Simulation summary

Q: What does DFT (r2SCAN) give for orthorhombic Fe₂Ni₃Si₃ in Cmcm, No. 63?
A: The ρ is 6.89 g/cm^3, the decomposition energy (negative if stable) is 27 meV per atom, the energy of cohesion is 5.05 eV per atom and the DOS(E_F) is 0.33 per eV per atom.

Task: estimate the DFT (r2SCAN) result for tetragonal Ga₂ZrO₃ in P4/nmm, No. 129.
Answer: ρ 5.73 g/cm^3, decomposition energy (negative if stable) 187 meV per atom, energy of cohesion 5.59 eV per atom and DOS(E_F) 0.08 per eV per atom

Task: estimate the r²SCAN+rVV10 result for trigonal Ag₂PtMoTe₆ in P3, No. 143.
Answer: ρ 8.18 g/cm^3, decomposition energy (negative if stable) 47 meV per atom, energy of cohesion 3.55 eV per atom and DOS(E_F) 0.26 per eV per atom

Q: What does r²SCAN+rVV10 give for SnO2(N2O4) in P21/c?
A: The ρ is 3.29 g/cm^3, the decomposition energy (negative if stable) is 104 meV per atom and the energy of cohesion is 4.05 eV per atom.

Task: estimate the DFT (r2SCAN) result for rhombohedral In₆O₈(O₂) in R3̄, No. 148.
Answer: ρ 6.83 g/cm^3, decomposition energy (negative if stable) 132 meV per atom and energy of cohesion 4.28 eV per atom

Task: estimate the r²SCAN+U result for Ca7Cu17O24 in Pmm2.
Answer: ρ 5.14 g/cm^3 and decomposition energy (negative if stable) 39 meV per atom

Q: What does DFT (r2SCAN) give for cubic Sr₂AlRuO₆ in Fm3̄m, No. 225?
A: The ρ is 5.82 g/cm^3, the decomposition energy (negative if stable) is -38 meV per atom and the energy of cohesion is 5.67 eV per atom.

Q: What does DFT (r2SCAN) give for Co2ZnGe in Fm-3m?
A: The ρ is 9.22 g/cm^3, the decomposition energy (negative if stable) is 41 meV per atom, the energy of cohesion is 3.73 eV per atom and the DOS(E_F) is 0.34 per eV per atom.

Task: estimate the DFT (r2SCAN) result for Li2Mn2GaTe5 in Cc.
Answer: ρ 4.51 g/cm^3, decomposition energy (negative if stable) 73 meV per atom, energy of cohesion 3.03 eV per atom and DOS(E_F) 0.35 per eV per atom

Task: estimate the r²SCAN+rVV10 result for rhombohedral K₂Si₂O₅·3H₂O in R32, No. 155.
Answer: ρ 2.23 g/cm^3, decomposition energy (negative if stable) 71 meV per atom and energy of cohesion 4.55 eV per atom

Q: What does r²SCAN+rVV10 give for tetragonal Cd₄AlPTe₄ in P4̄2₁m, No. 113?
A: The ρ is 5.35 g/cm^3, the decomposition energy (negative if stable) is 50 meV per atom and the energy of cohesion is 2.77 eV per atom.

Q: What does r²SCAN+rVV10 give for tetragonal Tm₅OsTe₄ in I4/mmm, No. 139?
A: The ρ is 9.56 g/cm^3 and the DOS(E_F) is 0.329 per eV per atom.

Task: estimate the DFT (r2SCAN) result for tetragonal Nb₃Si₂ in P4/mbm, No. 127 (NM calculation).
Answer: ρ 7.01 g/cm^3, energy of cohesion 6.43 eV per atom and DOS(E_F) 0.658 per eV per atom

Task: estimate the DFT (r2SCAN) result for CuNiMoO5 in C2/c.
Answer: ρ 5.12 g/cm^3, decomposition energy (negative if stable) 100 meV per atom and energy of cohesion 5.02 eV per atom

Task: estimate the DFT (r2SCAN) result for orthorhombic Na₂CBr in Immm, No. 71.
Answer: ρ 2.49 g/cm^3, decomposition energy (negative if stable) 155 meV per atom and energy of cohesion 3.52 eV per atom

Q: What does DFT (r2SCAN) give for Mn3Zn2Ge5 in P21/m?
A: The ρ is 6.73 g/cm^3, the decomposition energy (negative if stable) is 74 meV per atom, the energy of cohesion is 3.23 eV per atom and the DOS(E_F) is 0.37 per eV per atom.